[DFT (r2SCAN)] FeSi-type AlPd, palladium-site nickel, 1 in every 16 substituted: cell length a = 4.849 Å, doped-site bond distance d_avg, averaged over the 13 nearest neighbours = 2.741 Å, volumetric strain based on volume per atom = -0.947 %
[r²SCAN+D3(BJ)] monoclinic Mo3S4Te4V [No. 6], tellurium-site arsenic (site 3 of 4), 1 in every 8 substituted: cell length a = 5.807 Å, cell parameter along the b axis = 3.346 Å, c lattice constant = 12.94 Å, doped-site bond distance d_avg, averaged over the 3 nearest neighbours = 2.559 Å, volumetric strain based on volume per atom = -1.880 %
[DFT (r2SCAN)] hexagonal MgSe2Zr [No. 194]: cell length a = 3.738 Å, c lattice constant = 13.40 Å, D_calc = 5.602 g/cc, mean NN distance = 2.713 Å, smallest interatomic separation = 2.693 Å
[DFT (r2SCAN)] rhombohedral CaScSe2 [No. 166]: cell length a = 3.982 Å, c lattice constant = 19.92 Å, D_calc = 4.425 g/cc, mean NN distance = 2.803 Å, smallest interatomic separation = 2.769 Å